DFT results

bare ruthenium(0001) versus amorphous SiO$_{2}$, OH coverage 4.1 nm⁻², initial uptake of bis(ethylcyclopentadienyl)ruthenium after the inhibitor butanoic acid (100 Pa; a layer with a one-molecule gap in each cell wherever it stays), 10 Pa precursor partial pressure / transition-state theory on rev-vdW-DF2//r2SCAN+rVV10 (no better than guessing on published processes) (remark: this method missed its lab check on sticking probabilities; first steps on ideal surfaces, not a film's selectivity; one patch of a glass that a learned potential made; the slab has a lower form; this approach missed its lab check on selectivity; uptake on Ru(0001) is rough; uptake on SiO2 is rough) / log10 of the uptake selectivity for Ru(0001) over SiO$_{2}$ (ratio of rates) at 150 °C -3.9